DFT results

When Be1 Mn1 O4 Zn2 (I-42m, #121) (uniaxial strain ∥ [110]: -2.4%) is calculated with PBEsol, the calculated VBM–CBM gap is 0.00 eV.
When Ba3 In1 O1 (Pm-3m, #221) (ε_biax = +1% in the (001) plane) is calculated with TM, the mean atomic volume is 32.9 Å³/atom.
When Cd2HgZn3O6 (P3m1) is calculated with MACE-MPA-0 (machine-learned potential) (remark: without LO-TO splitting), the highest phonon wavenumber at q = 0 (without LO–TO splitting) is 536 cm^-1.
We ran PBEsol on Nb1 Pt2 (I4/mmm, #139) and found that its formation energy is -0.69 eV per atom.
We ran PBEsol on Ta2Nb (I4/mmm) and found that its DOS within ~0.2 eV of EF is 1.386 states/eV per atom, its average Fermi velocity is 4.894 10⁵ m/s, its G_Hill is 62.46 GPa, its isotropic Young's modulus in the Voigt–Reuss–Hill (VRH) scheme is 169.8 GPa, its elastic constant C11 is 288.2 GPa and its elastic constant C12 is 151.3 GPa.
We ran HSE06 on Y2La4Pd3Pt3 (I4/mmm) (on the lattice of Ca2La4Pd3Pt3) and found that its DOS within ~0.4 eV of EF is 0.598 states/eV per atom.
When O1 Se3 Sr4 (Pmmm, #47) is calculated with PBEsol, the polycrystalline shear wave velocity is 2.460 km/s and the θD from the mean sound velocity is 272.8 K.
Experiment gives unstrained Si (α) a band gap of 1.1 eV. When Si (C2/m) (+1.5% biaxial strain in the (001) plane) is calculated with B3LYP, the calculated VBM–CBM gap is 1.32 eV.